Computed values

Task: estimate the HSE06 result for RbSr2AtO6 (R-3).
Answer: computed least direct gap 3.32 eV, computed band gap with spin-orbit coupling 3.02 eV and computed least direct gap with spin-orbit coupling 3.38 eV

Q: What does r2SCAN give for Na2TlGdO4 (#69)?
A: The computed least direct gap is 1.25 eV and the computed band gap with spin-orbit coupling is 1.21 eV.

Task: estimate the HSE06 result for Zn4MnS5 (#8).
Answer: computed least direct gap 3.36 eV

Q: What does GW (G0W0@r2SCAN) give for Ca3Ga3TaSi2O14 (#150)?
A: The computed least direct gap is 6.88 eV, the quasiparticle weight at valence top is 0.78, the quasiparticle weight at conduction bottom is 0.83, the computed band gap with spin-orbit coupling is 6.81 eV and the computed least direct gap with spin-orbit coupling is 6.86 eV.